Calculated properties

amorphous InGaZnO4, In atom (bonded to 5 O; 2.48 Å from the defect) at interstitial H (charge +1; as a hydroxyl; nearest metals In at 2.5 Å, In at 2.7 Å, In at 2.7 Å, Ga at 2.7 Å and Ga at 2.8 Å)
functional: r²SCAN
remark: such values missed their lab check, which had only other elements; a learned potential made the glass
¹¹⁵In quadrupolar coupling constant C_Q: -287 MHz
electric field gradient asymmetry parameter: 0.84